Simulation summary

When SnZrS2Se2 in No. 6 is calculated with PET-OMat-S+D3(BJ) (machine-learned potential), the Hill-averaged shear modulus GH is 19.41 GPa, the polycrystalline Young's modulus (Hill) is 49.51 GPa and the isotropic Poisson ratio (VRH) is 0.275.

We ran HSE on ordered Ta0.5Nb0.5Bi (010) in No. 44 (5.8 Å thick layer) (remark: doubtful: the step to a band edge, which was taken from another method's bands, may not hold here) and found that its work function φ is 4.13 eV.

When the (11-20) surface of In2NAs in R3m (5.8 Å film) is calculated with SevenNet-0 (machine-learned potential), the surface energy is 0.34 J/m2.

When rock-salt BaS in Fm-3m is calculated with HSE, the calculated band gap is 3.06 eV. Experimentally, it has a band gap of 3.8 eV (rock salt).

We ran PBE+D3(BJ) on Sb2SeSI2 in Pmc21 and found that its average volume per atom is 29.8 Å3/atom.

We ran DFT-LDA on Bi substituting for Te in Mo2SSe2Te in P3m1 (under +1.6% of biaxial strain in the (0001) plane, 1 in 4) and found that its energy of substitution is 1.28 eV.

We ran GGA-PBE on the (11-20) facet of TiCuSb (titanium copper antimonide) in No. 194 (9.0 Å thick layer) and found that its surface energy is 0.74 J/m2.

We ran r²SCAN+rVV10 on the neutral P vacancy in CuAu-type In0.5Ga0.5P (supercell of 32 atoms) (remark: doubtful) and found that its net magnetic moment of the simulation cell (spin only) is 1 Bohr magnetons.

We ran SevenNet-l3i5+D3(BJ) (machine-learned potential) on As substituting for S (site 2 of 4) in ZrSnS4 in P-3m1 (1 in 24) and found that its energy of substitution is 1.40 eV.

When the neutral Cd vacancy in BaCd2Sb2 (barium cadmium antimonide) in No. 164 (supercell of 30 atoms) is calculated with GGA-PBEsol, the density of states within about 0.4 eV of the Fermi energy is 0.277 states/eV per atom.

We ran GGA-PBEsol on a Ni dopant on a Li site in LiPt2Sn intermetallic in No. 194 (site fraction 1/8) (remark: doubtful: it includes the strain energy of another functional's geometry) and found that its energy of substitution is 1.53 eV.

When ordered Sn0.5Ge0.5S0.25Se0.75 in No. 6 is calculated with rev-vdW-DF2, the formation energy is -0.39 eV atom⁻¹.